## Cs4PoSe in P4/mmm
r2SCAN+rVV10 results
nearest neighbours (Cs–Se): 3.67 Å
nearest neighbours (Cs–Po): 3.86 Å

## CaMnIn4S8 in R3m
r²SCAN results
nearest neighbours (Mn–S): 2.53 Å
nearest neighbours (In–S): 2.54 Å
nearest neighbours (Ca–S): 2.61 Å

## Ca2RhIr3Si4 in P-4m2
r²SCAN results
nearest neighbours (Ir–Si): 2.40 Å
nearest neighbours (Rh–Si): 2.40 Å
nearest neighbours (Ca–Ir): 3.14 Å

## Y3Mg3PtCuAu in P-6
r²SCAN results
nearest neighbours (Mg–Cu): 2.69 Å
nearest neighbours (Mg–Au): 2.93 Å
nearest neighbours (Mg–Pt): 2.94 Å
nearest neighbours (Y–Pt): 2.96 Å

## Fe3Pd4Cu in I4/mmm
r²SCAN results
nearest neighbours (Fe–Pd): 2.63 Å
nearest neighbours (Pd–Cu): 2.63 Å

## ZrTiO4 in I41md
r²SCAN results
nearest neighbours (Ti–O): 1.93 Å
nearest neighbours (Zr–O): 2.07 Å

## PtTi3S8 in R-3m
r2SCAN+rVV10 results
nearest neighbours (Pt–S): 2.41 Å
nearest neighbours (Ti–S): 2.41 Å

## BaNpO3 in Pnma
r2SCAN+U results
nearest neighbours (Np–O): 2.25 Å
nearest neighbours (Ba–O): 2.69 Å

## BaNi12P6 in R-3m
r²SCAN results
nearest neighbours (Ni–P): 2.20 Å
nearest neighbours (Ba–P): 3.45 Å

## K3VO3Se in R3c
r²SCAN results
nearest neighbours (V–O): 1.69 Å
nearest neighbours (V–Se): 2.39 Å
nearest neighbours (K–O): 2.73 Å

## LaPtAsO in P4/nmm
r²SCAN results
nearest neighbours (La–O): 2.42 Å
nearest neighbours (Pt–As): 2.50 Å

## CsZn4(BO3)(PO4)2 in P21/m
r²SCAN results
nearest neighbours (B–O): 1.38 Å
nearest neighbours (P–O): 1.52 Å
nearest neighbours (Zn–O): 1.90 Å
nearest neighbours (Cs–O): 3.11 Å

## Cs2WS4 (cesium tetrathiotungstate) in P21/m
r2SCAN+rVV10 results
nearest neighbours (W–S): 2.19 Å
nearest neighbours (Cs–S): 3.43 Å

## Ti6CuZn in P4/mmm
r²SCAN results
nearest neighbours (Ti–Cu): 2.80 Å
nearest neighbours (Ti–Ti): 2.80 Å
nearest neighbours (Ti–Zn): 2.82 Å

## V4Co2C in Fd-3m
r²SCAN results
nearest neighbours (V–C): 2.03 Å
nearest neighbours (V–Co): 2.35 Å

## KCuPaTe3 in Cmcm
r2SCAN+rVV10 results
nearest neighbours (Cu–Te): 2.62 Å
nearest neighbours (Pa–Te): 3.06 Å
nearest neighbours (K–Te): 3.49 Å

## Sr2Pd3AgGe4 in P-4m2
r²SCAN results
nearest neighbours (Pd–Ge): 2.53 Å
nearest neighbours (Ag–Ge): 2.60 Å
nearest neighbours (Sr–Ge): 3.36 Å

## HfZrTiNi2Pd2As4 in Pm
r²SCAN results
nearest neighbours (Ni–As): 2.33 Å
nearest neighbours (Pd–As): 2.53 Å
nearest neighbours (Ti–As): 2.66 Å
nearest neighbours (Zr–As): 2.67 Å
nearest neighbours (Hf–As): 2.70 Å

## LaAg3Si2 in C2/m
r²SCAN results
nearest neighbours (Si–Si): 2.30 Å
nearest neighbours (Ag–Si): 2.56 Å
nearest neighbours (La–Si): 3.18 Å

## Cs2Zr(AsO4)2 in P-3
r²SCAN results
nearest neighbours (As–O): 1.66 Å
nearest neighbours (Zr–O): 2.09 Å
nearest neighbours (Cs–O): 2.99 Å

## Hf4ZrN6 in Cmcm
r²SCAN results
nearest neighbours (Hf–N): 2.08 Å
nearest neighbours (Zr–N): 2.21 Å

## Cm(OH)3 in P63/m
r²SCAN results
nearest neighbours (O–H): 0.96 Å
nearest neighbours (Cm–O): 2.50 Å

## RbCdBe2F8 in C2/m
r²SCAN results
nearest neighbours (Be–F): 1.52 Å
nearest neighbours (Cd–F): 2.25 Å
nearest neighbours (Rb–F): 2.99 Å

## Rb6H2ICl3 in C2/m
r2SCAN+rVV10 results
nearest neighbours (Rb–H): 3.06 Å
nearest neighbours (Rb–Cl): 3.15 Å
nearest neighbours (Rb–I): 3.46 Å